Calculated properties

When tetragonal BiLiO6Ti2 [#99] is calculated with r2SCAN (remark: doubtful), the electron effective mass m* is 1.09 m₀.